DFT results

According to DFT (LDA), In₂AlGa₃P₆ [P1, triclinic] has a hole effective mass (harmonic mean over directions) of 0.198 mₑ. At the HISS level, Ti6CoCuRh4 [I4/mmm] shows a calculated energy band gap of 0.00 eV. According to DFT (r2SCAN), LaZn₃Si [I4mm, tetragonal] has a density ρ of 6.432 g/cm3, a ⟨d_NN⟩ of 2.630 Å, a lattice parameter along the a axis of 4.198 Å, a c of 10.64 Å and an average distance from the Si site to its 5 nearest neighbors of 2.536 Å. At the DD-r2SCANH+SOC level, Sn2Nb2O7 [C2/m] shows a calculated minimum vertical band gap of 3.161 eV. According to hybrid DFT (HSE06), K2HSCl [P21/m] (on the lattice of K2HSBr) has a calculated energy band gap of 4.49 eV. According to DFT-PBEsol, Al₃PAs₂ [P3m1, trigonal] has a formation energy of -0.47 eV/atom. According to DFT (r2SCAN), MgHg2ZnS4 [R3m] has a volume of 23.5 Å3/atom. According to hybrid DFT (HSE06), ordered Ba₀.₇₅Ca₀.₂₅Si₂ [R32, rhombohedral] has a bulk elastic modulus of 60 GPa. According to BEEF-vdW, A15 Mo₃Ir (pressure: 7.5 GPa) (remark: without LO-TO splitting) has a highest Γ-point phonon frequency of 282 cm⁻¹. At the PET-OMat-S (machine-learned potential) level, CaZn₂Ag₂ [I4/mmm, tetragonal] shows a C44 of 18.51 GPa, a Poisson's ratio (Voigt–Reuss–Hill average) of 0.415, a v_L (polycrystal) of 3.172 km s⁻¹, a v_t (polycrystal) of 1.206 km s⁻¹ and an elastic Debye temperature θ_D of 148.0 K. At the DFT-PBEsol level, Zr₂AlN [R3̄m, rhombohedral] (remark: without LO-TO splitting) shows a highest Γ-point phonon frequency of 530 cm⁻¹. At the DFT-PBEsol level, La₄Cu₃Ge [Pmm2, orthorhombic] (+2.4% biaxial strain parallel to (001), zero out-of-plane strain) shows a density of states N(E) averaged over approximately E_F ± 0.2 eV of 1.185 states/eV per atom, a total energy per atom referenced to zero strain of 9.590 meV per atom and a mean biaxial stress (tension positive) of 2.468 GPa.